Calculated properties

formula; symmetry; system; method; result; measured
C3H5N3O8; Cmc21, no. 36; at 4 GPa; HISS; theoretical minimum direct band gap 6.431 eV; -
Al2Se3 (dialuminum triselenide); Pna21, no. 33; ε_[100] = +0.8%, uniaxial; HSE06; theoretical minimum direct band gap 1.837 eV; unstrained Al2Se3 (wurtzite, P63mc): band gap 3.1 eV (298 K)
Sc2S2Se; R3m; -; v2-sregTM; theoretical minimum direct band gap 2.069 eV; -
C4H4O2; P21, no. 4; at 1 GPa; HSE06+D3; theoretical minimum direct band gap 4.943 eV; -
Ir2SbAsS2; P21; +2.25% shear strain between [100] and [010]; HSE06; "theoretical minimum direct band gap 2.371 eV; reciprocal of the direction-averaged inverse hole effective mass 0.436 mₑ; E_strain 2.583 meV/atom; shear stress τ 2.131 GPa"; -
TlSbTe2 (thallium antimony ditelluride); R-3m, no. 166; at 3 GPa; HSE06; theoretical minimum direct band gap 0.146 eV; -
In4AlP2Sb3; C2; -; TASK; theoretical minimum direct band gap 1.199 eV; -
Lu3O4Br; P4/mmm; -; HSE06; theoretical minimum direct band gap 3.095 eV; -